Simulation summary

formula & space group & system & functional & remark & result & experiment \\
\hline
BaPdP & P2_13 & V_Ba^{×}, 24-atom supercell & r²SCAN+SOC & - & D(E) averaged from about 0.4 eV below to about 0.4 eV above EF 0.423 states/eV per atom & - \\
InAlNSb & P3m1 & V_In^{×}, 36-atom supercell, referenced to the pure elements & r2SCAN & - & formation energy E_f 1.08 eV & - \\
HfZrIr6 & P4/mmm & V substituting for Zr, 1 in 4 & HISS & - & D(E) averaged from about 0.4 eV below to about 0.4 eV above EF 0.406 states/eV per atom & - \\
ZnGeAs2 & P-4m2 & In_Ge, site fraction 1/8 & r2SCAN & - & a-axis lattice constant 3.998 Å; cell parameter along the c axis 5.707 Å; average bond length at the dopant site (4 nearest neighbors) 2.620 Å; lattice volume change on a per-atom basis 1.248 % & - \\
Zr5TiZn4 & P4/mmm & (110) surface, 9.2 Å film & PBEsol & - & calculated band gap 0.00 eV & - \\
LaRhGe (001) surface & C2/m & 15.6 Å thick film & PBEsol & - & calculated band gap 0.00 eV & - \\
TlAsF6 (11-20) surface & R-3 & 11.3 Å thick film & HSE06 & - & calculated smallest direct gap 6.735 eV & - \\
Au3TaSe4 & P-43m & - & HSE06 & - & calculated largest eigenvalue gap in the neighborhood of the Fermi level 1.261 eV; calculated energy gap between occupied and unoccupied states 1.261 eV & - \\
Pd8Al7Ir & P1 & middle pair & HISS & - & D(E) averaged from about 0.4 eV below to about 0.4 eV above EF 0.290 states/eV per atom & - \\
Cd5Zn2Se3Te4 & P1 & Zn_Te^{×} (site 3 of 4), 28-atom supercell, referenced to the pure elements & optB88-vdW & doubtful: it includes the strain energy of another functional's geometry & formation energy E_f 2.31 eV & - \\
PdAu3In2 & C2/m & Cd substituting for Au (next to 8 Au, 3 In and 1 Pd), 1 in 18 & r2SCAN & doubtful: the k-mesh, or the interpolation on it, may be too coarse & a-axis lattice constant 13.16 Å; b lattice parameter 3.871 Å; cell parameter along the c axis 9.726 Å; average bond length at the dopant site (12 nearest neighbors) 3.015 Å & - \\
Be2GeSiP4 & I-4 & - & SCAN & - & formation energy per atom -0.41 eV atom⁻¹ & - \\
SrPdP & P63/mmc & (11-20) surface, 10.2 Å film & r2SCAN & - & calculated band gap 0.00 eV & - \\
BaMgAuGa2 (100) surface & Imm2 & 6.7 Å thick film & PBEsol & doubtful & D(E) averaged from about 0.2 eV below to about 0.2 eV above EF 0.633 states/eV per atom & - \\
IrZnIn2 & P6_3/mmc & - & PBEsol & without LO-TO splitting & highest Γ-point phonon frequency 204 cm^-1 & - \\
Zn4P6N12Se & I-43m & - & HSE06 & - & a-axis lattice constant 8.235 Å & a = 8.239 Å (cubic) \\
NbSn3S8 & P2/m & - & LDA & doubtful: it includes the strain energy of another functional's geometry & formation energy per atom -0.63 eV atom⁻¹ & - \\
Ti4CrGa3 & I4/mmm & (100) surface, 8.5 Å film & HSE06 & - & work function Φ 4.63 eV & - \\
Ni3AgIn2 & P-6m2 & Zn_In (6-fold site), site fraction 1/12 & BEEF-vdW & - & D(E) averaged from about 0.4 eV below to about 0.4 eV above EF 0.769 states/eV per atom & - \\
Pt2Ge & I4/mmm & - & r2SCAN & - & a-axis lattice constant 3.970 Å; cell parameter along the c axis 6.323 Å & - \\
CdAs4 & P2_1/c & Se_As (4-fold site), site fraction 1/24 & HSE06 & doubtful: it includes the strain energy of another functional's geometry & substitutional energy 0.42 eV & - \\
ZrNi2Ge3 & I4/mmm & Si_Ge (7-fold site), site fraction 1/12 & BEEF-vdW & doubtful: it includes the strain energy of another functional's geometry & substitutional energy -0.30 eV & - \\
NiAgCu2Al6 & Cm & (010) surface, 4.1 Å film & PBEsol & - & surface energy per unit area 1.27 J m⁻² & - \\
Si2C (110) surface & I4_1/amd & 4.6 Å thick film & r2SCAN & doubtful: the gap is so narrow that the bands may be crossed or inverted & calculated band gap 0.12 eV & - \\
TaNb2VN4 & P3m1 & v_V^{×}, 32-atom supercell & r2SCAN & - & D(E) averaged from about 0.4 eV below to about 0.4 eV above EF 0.282 states/eV per atom; spin polarisation in the vicinity of the Fermi level 36.13 %; net μ_spin per cell 1.612 Bohr magnetons; largest local magnetic moment (spin contribution) 0.592 Bohr magnetons & - \\
IrPTe & - & thin film exposing the (100) face, ca. 10 Å thick, in the ordered crystal's own setting, outermost Te sites occupied by S & rMGGAC & - & D(E) averaged from about 0.2 eV below to about 0.2 eV above EF 0.339 states/eV per atom & - \\
Ba2SrAu & P4/mmm & Cs_Ba, site fraction 1/16 & r2SCAN & - & D(E) averaged from about 0.4 eV below to about 0.4 eV above EF 1.003 states/eV per atom & - \\
Pb5S3Se2 & C2/m & - & HSEsol+SOC & - & calculated band gap 0.21 eV & - \\
ScTa3Ru4 & P4/mmm & - & PBEsol & - & D(E) averaged from about 0.4 eV below to about 0.4 eV above EF 0.926 states/eV per atom & - \\
Cs2CaI4 & I4/mmm & - & r²SCAN+D3(BJ) & - & electron effective mass 0.59 m_0 & - \\
Rh3Co4 (11-20) surface & R-3m & 6.5 Å thick film & GAM & - & magnetization M 1.51 μB per atom & - \\
Sn2Se3 (0001) surface & R-3c & 9.7 Å thick film & r2SCAN & - & D(E) averaged from about 0.2 eV below to about 0.2 eV above EF 0.641 states/eV per atom & - \\